tetragonal Rb2MgZnF6 in P4/mmm; PET-MAD-S 1.6+D3(BJ) (machine-learned potential); single-crystal elastic constant C44: 49.35 GPa
rhombohedral HfNiSi4 in R-3m; MACE-MPA-0 (machine-learned potential); single-crystal elastic constant C44: 77.29 GPa
cubic Ir2Sb in Fm-3m; DFT (PBEsol); single-crystal elastic constant C44: 63.92 GPa; directionally averaged bare plasma frequency: 6.795 eV; direction-averaged ρλ: 10.56 10⁻¹⁶ Ω m²; polycrystalline Poisson's ratio ν (Hill average): 0.359; longitudinal sound speed in the polycrystalline material: 4.492 km/s; S-wave velocity of the polycrystalline material: 2.108 km/s
TaNbVN3 in P3m1; PET-OMAD-S (machine-learned potential); single-crystal elastic constant C44: 196.6 GPa; polycrystalline Poisson's ratio ν (Hill average): 0.225; longitudinal sound speed in the polycrystalline material: 7.593 km/s; S-wave velocity of the polycrystalline material: 4.521 km/s; Debye temperature derived from elastic moduli: 692.7 K
rhombohedral Li2TaPO6 in R-3; PET-OMat-S (machine-learned potential); single-crystal elastic constant C44: 152.2 GPa; polycrystalline Poisson's ratio ν (Hill average): 0.217; longitudinal sound speed in the polycrystalline material: 7.716 km/s; S-wave velocity of the polycrystalline material: 4.638 km/s; Debye temperature derived from elastic moduli: 731.1 K
rhombohedral gallium antimonide in R-3m, pressurized to 2 GPa; DFT (PBEsol); single-crystal elastic constant C44: 11.28 GPa
rhombohedral magnesium hafnate in R32; MACE-MPA-0+D3(BJ) (machine-learned potential); single-crystal elastic constant C44: 79.08 GPa; polycrystalline Poisson's ratio ν (Hill average): 0.288; longitudinal sound speed in the polycrystalline material: 6.010 km/s; S-wave velocity of the polycrystalline material: 3.281 km/s; Debye temperature derived from elastic moduli: 482.4 K
GeSnO2 in P4mm; PET-OMat-S (machine-learned potential); single-crystal elastic constant C44: 31.26 GPa